DFT results

bare Mo(110) slab, Ge atom (bonded to 4 Mo of the surface) of reacted GeCl4 (split into Ge (on Mo) and 4 × Cl (on Mo)), adsorbed at an areal density of 0.89/nm²
functional: r2SCAN ΔSCF on r2SCAN+rVV10 geometries
remark: not checked against measurements; a 3p hole stands in for the 3d one; other products may be lower
shift in Ge 3d5/2 core ionisation energy (binding energy plus adsorbate-free surface work function) relative to germanium attached to 4 Cl in GeCl4 gas: -6.98 eV
initial-state Ge 3d5/2 binding energy shift (vs. Ge bound to 4 Cl in gaseous GeCl4, work function of the adsorbate-free surface added): -3.52 eV
final-state (FS) term of the Ge 3d5/2 CLS (ref. Ge bound to 4 Cl in GeCl4 gas, adsorbate-free surface WF added): -3.46 eV

bare (0001) β-Si3N4, Ge atom (in GeH3; bonded to 3 H, and to N of the surface) of reacted GeH4 (split into GeH3 (on N and Si) and H (on Si)), adsorbed at an areal density of 0.67/nm²
functional: r2SCAN ΔSCF on r2SCAN+rVV10 geometries
remark: not checked against measurements; the surface is metastable, as it has a lower form; a 3p hole stands in for the 3d one; other products may be lower
Ge 3d5/2 BE shift from Ge with 4 bonded H neighbors in GeH4 vapor: 0.42 eV
initial-state contribution to the germanium 3d5/2 chemical shift from germanium with 4 bonded hydrogen neighbours in GeH4 vapour: 2.42 eV
final-state contribution to the Ge 3d5/2 core-level shift relative to Ge bonded to 4 H in gas-phase GeH4: -2.00 eV